Simulation summary

formula, case, theory, remark, ¹⁷O quadrupole coupling constant (C_Q) [MHz], EFG asymmetry parameter η
amorphous InGaZnO4 (cooled at 270 K/ps), "O atom (bonded to 2 In, 1 Ga and 1 Zn; 3.82 Å from the defect) at interstitial H (charge -1; as a hydroxyl; nearest metals Ga at 2.5 Å, Ga at 2.6 Å, Zn at 2.6 Å, In at 2.7 Å and Ga at 2.8 Å)", r²SCAN, "such values missed their lab check; a learned potential made the glass; it may ionize in a larger cell; metals trap two of the electrons, and in HSE06 such forms are almost never as stable as charge +1; includes a lasting rearrangement of the glass", -2.41, 0.51